Computed values

Task: estimate the r2SCAN on r2SCAN+rVV10 geometries result for a C atom (bonded to H, 2 C and Mg; one of 6 alike) of intact adsorbed MgCp2 on OH-terminated amorphous SiO2 (4.1 OH nm⁻²) (adsorbed at a surface density of 0.69 × 10¹⁴ per cm²) (remark: one small patch, and a learned potential made the glass; the surface is metastable, as it has a lower form; partly dissociated, with a bond stretched by over 18%).
Answer: atoms-in-molecules (AIM) charge on C in the ground state -0.26 e, Bader charge of C with the core hole (hole charge included) -1.28 e, core-hole-induced increase in the adsorbate's Bader electron count (overestimates CT) 0.04 and full span of initial-state C 1s XPS shifts within the set of like atoms (highest − lowest) 0.11 eV

Q: What does rev-vdW-DF2//r2SCAN+rVV10 give for the removal of one surface atom as AlBr3(g) on clean RuAl(110) surface after uptake of 16.0 Br atoms/nm² (1.00 nm² surface cell) (remark: not checked against measurements; a rebuilt layer, which a real surface needn't reach; an upper bound; r2SCAN+rVV10's magnetism here may be an artefact)?
A: The ΔE_removal at the most favorable site found, with any ligands drawn from the surface is 0.82 eV.

Q: What does HSE06 (partly with r2SCAN force constants) + T-matrix and Boltzmann transport give for Ag_Si in Si (q = +1, defect density 1×10²⁰ cm⁻³, without phonon-carrier scattering) (remark: the same calculation in r2SCAN missed its lab check on dopants that give free carriers; rough, as its electronic state depends on the k-points; rough, as an atom is too loosely held to be harmonic; the force constants are rough)?
A: The avg. phonon-defect scattering rate (ΔM only, f = 1 THz) is 0.24 ns⁻¹, the avg. phonon-defect scattering rate (ΔM only, f = 1.5 THz) is 1.6 ns⁻¹, the avg. phonon-defect scattering rate (ΔM only, f = 2 THz) is 8.3 ns⁻¹, the avg. phonon-defect scattering rate (ΔM only, f = 3 THz) is 240 ns⁻¹, the avg. phonon-defect scattering rate (ΔM only, f = 4 THz) is 91 ns⁻¹ and the avg. phonon-defect scattering rate (ΔM only, f = 6 THz) is 57 ns⁻¹.

Task: estimate the LAK on r2SCAN geometries result for InAs (space group F-43m) doped with Se to 1.1×10²¹ cm⁻³ (6.25% substitution of As) (ordered neutral dopants, r2SCAN+rVV10 lattice parameters of the pristine host, spin-orbit coupling neglected) (remark: the same calculation in HSE06 missed its lab check).
Answer: theoretical band gap change of the undoped host at the same electron concentration in a jellium background -0.014 eV

Q: What does PBE0-D3(BJ) give for the gas-phase reaction P(NiPr2)3 → P(NHiPr)(NiPr2)2 + propene?
A: The magnitude of the imaginary frequency at the transition state is 562 cm-1, the d(C-H) of the breaking bond in the transition state is 1.741 angstrom, the d(N-C) of the breaking bond in the transition state is 1.578 angstrom and the interatomic distance between nitrogen and hydrogen in the transition state, for the bond that forms is 1.108 angstrom.

Q: What does PBEsol on r2SCAN geometries give for the coherent twin boundary on (111) in AlSb (F-43m) (rotation twin, electron density of 2×10²⁰ /cm³ in the conduction band) (remark: not checked against measurements)?
A: The fault energy per unit area is 9.0 mJ/m².

Q: What does r2SCAN-D4//ωB97X-D3(BJ) give for the dissociative attachment process e + GaOCl → Cl⁻ + GaO in the gas phase (remark: not checked against measurements)?
A: The thermochemical reaction threshold ΔE(0 K) is 0.12 eV.

Task: estimate the r2SCAN+rVV10 result for a lone Mo adatom on the Si-alloyed Ta(110) surface, with Si in 25% of top-layer sites (remark: this method missed its lab check on metal adatoms; the added element's arrangement is assumed).
Answer: ΔE_ads from the free atom (negative = exothermic) -5.222 eV

Q: What does r²SCAN give for β-Ga2O3:Si (C2/m) with [Si] = 3.2×10²¹ cm⁻³ (8.33% of the Ga sites) (neutral dopants periodically arranged on sites with 4-fold oxygen coordination, undoped lattice constants from r2SCAN, SOC omitted) (remark: not checked against measurements)?
A: The relative band velocity at EF (doped/undoped, with the dopant-array band-folding correction) is 0.98, the spectral weight of the unfolded band at the Fermi surface is 95 %, the Si band character at EF is 1.6 % and the pre-doping band weight on the replaced atom at EF is 3.6 %.

Task: estimate the RPBE + transition-state theory with a kT/h prefactor result for a Ge dangling bond (backed by three Ge) near the interface of GeO2 on Ge(001) (1.5 Å into the Ge from interface 2, total charge 0, reaction: Ge• + HF → Ge-F + H) (remark: one path at one site in one model; the released atom ends up bonded, not free; more than one step, with one saddle converged; the reactants have a lower arrangement; not checked against measurements).
Answer: decadic logarithm of the forward rate constant in 1/s, corrected for zero-point energy, at 125 °C -3.1 and decadic logarithm of the forward rate constant in 1/s, corrected for zero-point energy, at 400 °C 3.7

Task: estimate the DD-PBE0 result for a-InGaZnO (In:Ga:Zn = 10:1:1) with one O atom replaced by N (on a threefold-coordinated O site with In neighbors at 2.07, 2.10 and 2.16 Å in the pristine host) (remark: a learned potential made the glass; not checked against measurements, and a related check on crystals missed; one site in one model).
Answer: O vacancy filling energy relative to ½N2 (q = 0 empty, q = -1 filled, EF at the CBM, negative if exothermic) 1.29 eV and O vacancy filling energy relative to ½N2 (q = +2 empty, q = -1 filled, EF at the CBM, negative if exothermic) 1.37 eV

Task: estimate the a mean-field microkinetic model on r2SCAN+rVV10//rev-vdW-DF2 (worse than guessing on published processes) result for thermal ALD of Mo on Mo(110) from MoBr4, then Si2H6 (doses: 10 Pa for 2 s then 100 Pa for 10 s, with 5 s purges) (remark: this model missed its lab check; no growth of Mo, with solid MoSi2 favoured; that may be false, as this functional puts deposition too far uphill).
Answer: net areal density of Mo atoms added per cycle at 100 °C 0.00 atoms/nm²

Q: What does LAK on r2SCAN geometries give for an O atom (neighbours Ga at 1.83 Å (which has 3 O), In at 2.15 Å (5 O), In at 2.20 Å (6 O); 2.89 Å from the defect) at an O vacancy (charge +1; the missing O was bonded to 3 Ga; nearest metals Ga at 1.9 Å, Ga at 2.2 Å, Ga at 2.2 Å, Ga at 3.3 Å and In at 3.3 Å) in amorphous In-Ga oxide (In:Ga = 1:1) (remark: not checked against measurements; a learned potential made the glass; it may ionize in a larger cell; this form is never the stable one in HSE06)?
A: The ¹⁷O isotropic hfcc is -53.4 MHz, the ¹⁷O hyperfine coupling Axx (smallest-magnitude principal value) is -45.4 MHz, the ¹⁷O hyperfine coupling Ayy (intermediate-magnitude principal value) is -45.9 MHz and the ¹⁷O hyperfine principal value (largest in magnitude) is -69.0 MHz.

Task: estimate the HSE06 on r2SCAN+rVV10 geometries result for the 180° DW on (010) in o-ZrO2 (Pca21) (with the tetragonal pattern reversed and the polar layers shifted by half a cell) (remark: not checked against measurements).
Answer: domain wall formation energy per unit area 235.5 mJ/m² and coherent domain-wall motion barrier per step, with O kept in its cation tetrahedron 433.7 mJ/m²

Task: estimate the r2SCAN+rVV10 result for a freestanding (110)-oriented film of rocksalt MgO (Fm-3m, 10 cation layers thick) ((2×2) surface cell, 2 extra O in peroxide form per face per 50 Å²) (remark: not checked against measurements).
Answer: average surface M–O_4c bond length 1.99 angstrom, mean QTAIM charge of surface O with 4 nearest-neighbour cations -1.63 e, mean bond length of peroxide O bound to 2 cations (at the surface) 2.03 Å, mean Bader charge of peroxide O bound to 2 cations (at the surface) -0.81 e, mean bond length of peroxide O bound to 3 cations (at the surface) 2.09 Å and mean Bader charge of peroxide O bound to 3 cations (at the surface) -0.91 e

Q: What does HSE06 on r2SCAN geometries give for an In atom (neighbours O at 2.06, 2.15, 2.18, 2.20 and 2.28 Å; nearest metal In at 3.32 Å; 4.73 Å from the defect) at an O vacancy (charge +1; the missing O was bonded to 2 In and 2 Zn; nearest metals Zn at 1.8 Å, Zn at 1.9 Å, In at 2.0 Å, In at 2.4 Å and Ga at 3.7 Å) in amorphous InGaZnO_x (In/Ga/Zn molar ratio 2/1/1) (remark: a learned potential made the glass; it may ionize in a larger cell; this form is never the stable one in HSE06)?
A: The integrated s spin density within the atom's PAW sphere is 0.006 electrons, the p-projected spin density integrated over the atomic PAW sphere is 0.002 electrons and the d-orbital spin population in the atom's PAW sphere is 0.000 electrons.

Q: What does rev-vdW-DF2 give for CoCp adsorbed on Co/Si-terminated CoSi2(110)?
A: The net charge of the adsorbed species by Bader analysis is -0.74 e, the work function change upon adsorption at one adsorbate per 1.21 nm² is -0.70 eV and the highest harmonic vibrational frequency of the adsorbate is 3120 cm-1.

Task: estimate the optB88-vdW//r2SCAN+rVV10 result for the reaction H2 → H* + H* on bare C54-TiSi2(001) (1.57 nm² cell) (remark: not checked against measurements; the slab has a lower form).
Answer: adsorbed-product state energy with respect to the isolated reactants -0.41 eV

Q: What does r²SCAN give for N on O's site in amorphous In-Ga-Zn oxide (In:Ga:Zn = 3:1:1) (at an O site originally bonded to Zn at 2.00 Å, Zn at 2.06 Å, In at 2.12 Å, In at 2.21 Å, Fermi level at the conduction band minimum, against ½N2 and ½O2) (remark: a learned potential made the glass; not checked against measurements, and a related check on crystals missed; one site in one model)?
A: The E^f (q = +1) is 5.16 eV and the E^f (q = -1) is 4.38 eV.

Task: estimate the PBEsol result for oxygen-deficient Al-doped rutile TiO2 (2 Ti-site Al and 1 O vacancy in 16 f.u.) (lowest arrangement found, (100) film at -2% biaxial strain, space group Cm, the ideal rutile cell's axes, single domain at 0 K and fixed strain) (remark: the same calculation in r2SCAN+rVV10 missed its lab check; the rutile cell can't hold a distortion that may lower it; the cell is polar, so this may be a frozen ferroelectric's response; r2SCAN+rVV10 missed a lab check of how strain shifts anatase's soft mode; undoped rutile TiO2 comes out much too soft).
Answer: out-of-plane polarization change ΔP⊥ under a field of 1 MV/cm applied in the softer sense 8.68 μC cm⁻² and out-of-plane energy storage density at 1 MV/cm (softer polarity) 4.00 J/cm³

Task: estimate the RPA@PBEsol//r2SCAN+rVV10 result for TiCl4 adsorbed on the clean Pt(111) surface (molecular adsorption, coverage 0.94 nm⁻²) (remark: not checked against measurements).
Answer: ΔE_ads (negative means binding) -1.67 eV

Q: What does ωB97M-V//ωB97X-D3(BJ) give for gaseous CH3CH2CH2CH2CH2CH2CH2 (remark: not checked against measurements)?
A: The EA (adiabatic) is 0.04 eV.

Task: estimate the HSE06 + one-dimensional multiphonon theory result for Br_O in alpha-Al2O3 (R-3c) (total magnetic moment 1 μB for q = +4 and 2 μB for q = +3, metastable configuration at q = +3) (remark: it has rearranged away from the named sites; one charge is never the lowest (negative U); the spin is unsure; an unsure charge correction; the repulsion is overstated; such values missed their lab check badly, and real capture can be far faster).
Answer: direct multiphonon hole capture cross-section at 300 K, charge state +3 2.6e-24 cm², direct multiphonon hole capture cross-section at 450 K, charge state +3 4.1e-23 cm², nonradiative hole capture coefficient at 300 K, direct multiphonon emission, for a centre initially in charge state +3 2.1e-17 cm³/s and Ea of the hole-capture cross-section σp(T) around 300 K (initial charge state q = +3) 0.19 eV

Task: estimate the r²SCAN result for interstitial H in amorphous In-Ga-Zn oxide (In:Ga:Zn = 3:1:2) (Fermi level at the conduction band minimum, against ½H2) (remark: a learned potential made the glass; not checked against measurements; some of its traps are shallow in r2SCAN, and may ionise in a larger cell).
Answer: σ of the defect formation energy E^f over all sampled sites for q = -1 0.48 eV